Crystal	System	Theory	net Bader charge on N in the ground state [e]	Bader charge difference Δq of N (defective minus pristine crystal) [e]
beta-Si3N4	Sn replacing Si (Sn_Si), charge -2, atom: N with 2 Si at 1.62 Å, 1.8 Å from the defect	r2SCAN	-2.20	0.11